h-BN (P63/mmc, hexagonal), v_{N}, at the measured lattice, charge 0, spin 1/2, about Cs symmetry, nucleus: N with 3 B at 1.44 to 1.45 Å, 3.12 Å from the atom with the most spin by DD-PBE0 on HSE06 geometries => isotropic ¹⁴N hyperfine coupling a 3.29 MHz, axial ¹⁴N hyperfine coupling b (A∥ = a + 2b) 0.78 MHz, quadrupole coupling eQVzz/h of ¹⁴N -0.11 MHz, net spin on the atom (in its Voronoi cell) 0.017 electrons
β-Si3N4 (P63/m), P on Si's site next to interstitial H, charge +1, spin 1/2, about C1 symmetry, nucleus: N with 1 P at 1.66 Å and 2 Si at 1.79 Å, 2.47 Å from the atom with the most spin by PBEsol on HSE06 geometries (remark: this charge is never the stable one) => isotropic ¹⁴N hyperfine coupling a 3.29 MHz, axial ¹⁴N hyperfine coupling b (A∥ = a + 2b) 2.14 MHz, quadrupole coupling eQVzz/h of ¹⁴N -2.95 MHz, net spin on the atom (in its Voronoi cell) 0.036 electrons
wurtzite AlN (P63mc), N on Al's site, charge +3, spin 1/2, about Cs symmetry, nucleus: N with 3 N at 1.31 to 1.38 Å, part of the defect, 2.82 Å from the atom with the most spin by DD-PBE0 on HSE06 geometries => isotropic ¹⁴N hyperfine coupling a 1.73 MHz, axial ¹⁴N hyperfine coupling b (A∥ = a + 2b) 0.51 MHz, quadrupole coupling eQVzz/h of ¹⁴N -0.46 MHz, net spin on the atom (in its Voronoi cell) 0.012 electrons
Si2N2O (Cmc21, orthorhombic), O_{N}-v_{Si} complex, charge -2, spin 1/2, about C1 symmetry, nucleus: N with 2 Si at 1.64 Å, 2.73 Å from the atom with the most spin by PBEsol on HSE06 geometries => isotropic ¹⁴N hyperfine coupling a 36.3 MHz, axial ¹⁴N hyperfine coupling b (A∥ = a + 2b) 10.9 MHz, quadrupole coupling eQVzz/h of ¹⁴N -1.58 MHz, net spin on the atom (in its Voronoi cell) 0.237 electrons
GaN, F_{i}-F_{i} complex, charge -1, spin 1/2, about Cs symmetry, nucleus: N with 4 Ga at 1.92 to 1.97 Å, 2.76 Å from the atom with the most spin by DD-PBE0 on HSE06 geometries => isotropic ¹⁴N hyperfine coupling a 1.95 MHz, axial ¹⁴N hyperfine coupling b (A∥ = a + 2b) 1.21 MHz, quadrupole coupling eQVzz/h of ¹⁴N -0.63 MHz, net spin on the atom (in its Voronoi cell) 0.017 electrons
alpha-quartz SiO2, N_{i}, charge 0, spin 1/2, about C1 symmetry, nucleus: N with 1 O at 1.31 Å and 2 Si at 1.74 Å, part of the defect, 1.31 Å from the atom with the most spin by r2SCAN on HSE06 geometries (remark: in a test radical the isotropic part was over 25% off the all-electron value) => isotropic ¹⁴N hyperfine coupling a 19.0 MHz, axial ¹⁴N hyperfine coupling b (A∥ = a + 2b) 20.2 MHz